Relaxed structures from a DFT study of Ti(NMe2)4 adsorbed on bare β-Si3N4(0001)

They can include metastable forms and reference structures, such as a clean host or a free molecule. Learned potentials proposed many of the starting structures, and made any amorphous part.

A slab (C8H42N64Si45Ti), relaxed in r2SCAN+rVV10 with the first 60 atoms held:
160
Lattice="13.1581 0 0 -6.5791 11.3953 0 0 0 31" pbc="T T F"
H 10.907 0.976 5
H 6.859 1.361 5
H 1.971 1.461 5
H 4.328 4.775 5
H 0.28 5.159 5
H 8.55 5.26 5
H -2.251 8.573 5
H 6.859 8.957 5
H 1.971 9.058 5
H 4.546 1.866 5.36
H -0.657 2.727 5.36
H 9.268 3.005 5.359
H -2.033 5.664 5.36
H 5.922 6.525 5.36
H 2.689 6.803 5.359
H 4.546 9.463 5.36
H -0.657 10.323 5.36
H -3.89 10.602 5.359
N 8.772 0 6.197
Si 10.487 0.212 6.197
Si 7.731 1.379 6.197
Si 1.52 2.207 6.197
N -0.203 2.392 6.197
N 4.609 2.426 6.197
N 8.752 2.779 6.197
N 2.193 3.798 6.197
Si 3.908 4.011 6.197
Si 1.152 5.177 6.197
Si 8.099 6.006 6.197
N -1.97 6.225 6.197
N 6.376 6.191 6.197
N 2.173 6.577 6.197
N -4.386 7.597 6.197
Si -2.672 7.809 6.197
Si 7.731 8.975 6.197
Si 1.52 9.804 6.197
N -0.203 9.989 6.197
N 4.609 10.023 6.197
N -4.406 10.375 6.197
N 4.386 0 7.649
N 10.985 1.02 7.649
N 1.97 1.372 7.649
N 6.782 1.406 7.649
Si 5.059 1.591 7.649
Si -1.152 2.42 7.649
Si 9.251 3.586 7.649
N -2.193 3.799 7.649
N 4.406 4.818 7.649
N 0.203 5.205 7.649
N 8.549 5.171 7.649
Si -1.52 5.389 7.649
Si 5.427 6.218 7.649
Si 2.672 7.384 7.649
N 4.386 7.597 7.649
N -2.173 8.617 7.649
N 1.97 8.969 7.649
N 6.782 9.003 7.649
Si 5.059 9.188 7.649
Si -1.152 10.017 7.649
Si -3.908 11.183 7.649
N 8.773 0 9.102
Si 10.498 0.189 9.064
Si 7.747 1.4 9.063
Si 1.501 2.203 9.113
N -0.229 2.359 9.105
N 4.651 2.419 9.106
N 8.73 2.823 9.114
N 2.194 3.796 9.139
Si 3.92 3.994 9.108
Si 1.161 5.192 9.107
Si 8.067 6.008 9.064
N -1.942 6.213 9.111
N 6.353 6.178 9.11
N 2.155 6.615 9.103
N -4.385 7.597 9.129
Si -2.656 7.782 9.064
Si 7.747 9.002 9.064
Si 1.492 9.808 9.063
N -0.231 9.948 9.115
N 4.658 10.021 9.114
N -4.409 10.403 9.109
N 10.878 1.044 10.528
N 6.817 1.298 10.527
N 8.594 5.234 10.538
N -2.254 8.626 10.538
N 6.809 8.927 10.535
N 2.044 9.053 10.527
N 2.022 1.404 10.576
Si 5.073 1.594 10.621
Si -1.156 2.411 10.617
Si 9.241 3.603 10.634
N 10.949 3.793 10.605
N 4.35 4.852 10.563
N 0.207 5.131 10.57
Si -1.507 5.366 10.619
Si 5.4 6.221 10.616
Si 2.662 7.396 10.613
N 4.384 7.614 10.604
Si 5.075 9.187 10.633
Si -1.163 10.001 10.635
Si -3.895 11.204 10.617
N -2.181 11.387 10.609
Si 7.94 1.465 11.773
Si 7.915 6.159 11.771
Si -2.724 7.576 11.767
Si -5.21 9.044 11.77
Si 1.34 9.949 11.77
Si 3.873 11.383 11.773
Si 1.39 2.182 11.982
N -0.235 2.293 11.982
N 4.736 2.459 11.986
Si 4.007 3.915 11.967
Si 1.206 5.294 11.963
N -1.969 6.19 12.034
N 6.338 6.215 12.036
N 2.088 6.66 11.976
N -4.375 10.382 12.025
N 8.731 2.834 12.052
N -0.24 9.94 12.053
N 4.663 10.014 12.051
N 2.211 3.791 12.179
N 8.77 0.002 12.255
N 8.768 7.592 12.268
H -0.629 3.472 13.544
H 3.278 6.435 13.546
H 3.009 0.057 13.661
H 3.916 1.556 13.671
N 4.179 4.514 13.716
N 0.608 5.193 13.746
N 1.796 1.774 13.751
H -0.242 7.122 13.77
H -1.484 4.97 13.865
H 4.995 6.446 13.903
H 6.258 4.387 13.968
C 3.049 1.055 14.107
C -0.591 4.396 14.13
C 4.056 5.933 14.131
H 0.655 0.065 14.208
H -0.258 1.574 14.24
Ti 2.2 3.848 14.231
H 5.403 2.874 14.273
H 1.429 7.07 14.336
C 5.358 3.95 14.408
C 0.479 6.545 14.351
C 0.695 1.12 14.492
H 3.107 0.969 15.191
H -0.586 4.209 15.211
H 3.876 5.976 15.214
H 0.104 6.449 15.374
H 5.309 4.212 15.466
H 0.897 1.196 15.565
N 2.686 3.486 16.035
H 1.221 5.01 16.077
H 4.287 2.178 16.364
C 1.841 4.415 16.762
C 3.563 2.765 16.922
H 2.436 5.136 17.338
H 1.152 3.899 17.444
H 2.992 2.09 17.574
H 4.11 3.46 17.573

A slab (C8H42N64Si45Ti), relaxed in r2SCAN+rVV10 with the first 60 atoms held:
160
Lattice="13.1581 0 0 -6.5791 11.3953 0 0 0 31" pbc="T T F"
H 10.907 0.976 5
H 6.859 1.361 5
H 1.971 1.461 5
H 4.328 4.775 5
H 0.28 5.159 5
H 8.55 5.26 5
H -2.251 8.573 5
H 6.859 8.957 5
H 1.971 9.058 5
H 4.546 1.866 5.36
H -0.657 2.727 5.36
H 9.268 3.005 5.359
H -2.033 5.664 5.36
H 5.922 6.525 5.36
H 2.689 6.803 5.359
H 4.546 9.463 5.36
H -0.657 10.323 5.36
H -3.89 10.602 5.359
N 8.772 0 6.197
Si 10.487 0.212 6.197
Si 7.731 1.379 6.197
Si 1.52 2.207 6.197
N -0.203 2.392 6.197
N 4.609 2.426 6.197
N 8.752 2.779 6.197
N 2.193 3.798 6.197
Si 3.908 4.011 6.197
Si 1.152 5.177 6.197
Si 8.099 6.006 6.197
N -1.97 6.225 6.197
N 6.376 6.191 6.197
N 2.173 6.577 6.197
N -4.386 7.597 6.197
Si -2.672 7.809 6.197
Si 7.731 8.975 6.197
Si 1.52 9.804 6.197
N -0.203 9.989 6.197
N 4.609 10.023 6.197
N -4.406 10.375 6.197
N 4.386 0 7.649
N 10.985 1.02 7.649
N 1.97 1.372 7.649
N 6.782 1.406 7.649
Si 5.059 1.591 7.649
Si -1.152 2.42 7.649
Si 9.251 3.586 7.649
N -2.193 3.799 7.649
N 4.406 4.818 7.649
N 0.203 5.205 7.649
N 8.549 5.171 7.649
Si -1.52 5.389 7.649
Si 5.427 6.218 7.649
Si 2.672 7.384 7.649
N 4.386 7.597 7.649
N -2.173 8.617 7.649
N 1.97 8.969 7.649
N 6.782 9.003 7.649
Si 5.059 9.188 7.649
Si -1.152 10.017 7.649
Si -3.908 11.183 7.649
Si 10.487 0.174 9.059
Si 7.731 1.376 9.1
Si 1.485 2.22 9.062
N -0.244 2.359 9.121
N 4.647 2.442 9.12
N 8.715 2.805 9.111
N 2.18 3.806 9.097
Si 3.904 4.011 9.095
Si 1.157 5.202 9.063
Si 8.107 6.014 9.106
N 6.372 6.136 9.13
N -1.938 6.217 9.103
N 2.169 6.611 9.109
N -4.374 7.612 9.084
Si -2.656 7.794 9.062
Si 7.756 8.998 9.059
Si 1.495 9.792 9.067
N -0.229 9.961 9.108
N 4.649 9.998 9.121
N -4.417 10.427 9.119
N 2.189 11.376 9.096
N 10.869 1.033 10.524
N 6.793 1.24 10.543
N 2.032 1.458 10.534
N 4.254 4.884 10.543
N 0.173 5.075 10.499
N 8.706 5.285 10.542
N -2.272 8.694 10.509
N 6.818 8.906 10.526
N 2.086 9.01 10.518
Si 5.114 1.649 10.624
Si -1.21 2.397 10.635
Si 9.149 3.617 10.615
Si -1.558 5.37 10.624
Si 2.709 7.364 10.633
Si 5.097 9.156 10.643
Si -1.156 10.044 10.627
Si -3.911 11.229 10.639
N 4.387 0.065 10.678
N 10.893 3.768 10.673
Si 5.486 6.106 10.656
N 4.46 7.538 10.705
Si 1.269 2.344 11.749
Si 1.302 5.217 11.738
Si -2.724 7.624 11.736
Si -5.179 9.083 11.736
Si 1.39 9.959 11.736
Si 3.875 11.344 11.748
Si 7.693 1.427 12.012
N 4.945 2.72 11.999
N 8.266 3.003 11.964
Si 3.869 4.033 11.991
N 6.501 5.641 12.043
N -1.875 6.289 11.991
N 2.098 6.581 11.987
N -0.189 9.917 11.994
N 4.684 9.992 12.044
N -4.435 10.469 12.046
N -0.303 2.306 12.051
Si 8.198 5.919 12.085
N -4.404 7.632 12.13
N 8.804 0.013 12.165
N 2.121 3.757 12.168
H 5.055 0.448 13.063
Ti 6.394 3.79 13.137
H 4.587 6.815 13.102
H 9.906 3.567 13.231
N 4.321 4.744 13.544
N 6.857 1.465 13.585
N 8.905 5.404 13.613
C 5.7 0.606 13.917
C 9.901 4.379 13.942
C 4.223 6.176 13.895
H -2.26 4.826 13.96
H 3.181 6.436 14.077
H -3 6.969 14.321
H -0.537 11.022 14.254
H 8.751 1.932 14.431
H 8.301 0.216 14.53
H 3.762 2.922 14.503
C 7.927 1.239 14.595
C 3.635 3.999 14.624
H 2.566 4.225 14.627
C 9.192 6.501 14.554
H 8.43 7.276 14.564
H 5.103 1.061 14.709
H 4.798 6.359 14.798
H 9.671 3.979 14.938
H 6.865 6.004 14.891
N 6.522 3.927 15.086
H 7.545 1.388 15.596
H 4.054 4.303 15.579
H 9.28 6.088 15.559
C 6.739 5.246 15.653
H 5.781 2.117 15.922
C 6.173 3.082 16.212
H 7.624 5.238 16.3
H 5.892 5.538 16.291
H 5.416 3.566 16.843
H 7.048 2.925 16.861
